First-principles data

Task: estimate the LAK on r2SCAN geometries result for the 96 O atoms in InGaZnO₄ in the amorphous state (defect-free quenched configuration #7) (remark: such values missed their lab check; a learned potential made the glass).
Answer: site-averaged absolute value of C_Q for ¹⁷O (all O sites) 3.30 MHz, average absolute nuclear quadrupole coupling constant (C_Q) of ¹⁷O for the 42 sites with 3-fold metal coordination 4.31 MHz and average absolute nuclear quadrupole coupling constant (C_Q) of ¹⁷O for the 54 sites with 4-fold metal coordination 2.52 MHz